* unfunctionalized (10-10) face of ZnO in the wurtzite structure, surface Zn atom (bonded to 3 O, and to N of the adsorbate; 0.1 Å above the adsorbate-free surface's top heavy atom; one of 2 alike) beside the adsorbed product of the step Sn(NMe2)4 → Sn(NMe2)3* + NMe2*, coverage 0.75 per nm²: PBEsol ΔSCF on r²SCAN+rVV10 geometries (remark: its lab check passed, but had no case like this; its calibration, in a metal, may not carry over; the product may have lower forms) Zn 2p3/2 BE (vs. E$_{vac}$ of the adsorbate-free surface, one-point calibration to experiment) 1025.96 eV